## α-cristobalite SiO2(101) with 4.9 single silanols per nm², band of the O-H stretch of weakly hydrogen-bonded OH bonded to Si (the higher in wavenumber of 2 such; 2 modes per cell) at the reacting site before the step O-H* + HfCp(NMe2)3 → O-Hf(NMe2)3* + CpH, 1.6 nm² cell
rev-vdW-DF2 results
remark: such values missed their lab check in r2SCAN+rVV10
harmonic band position averaged over modes with intensities as weights: 3622 cm-1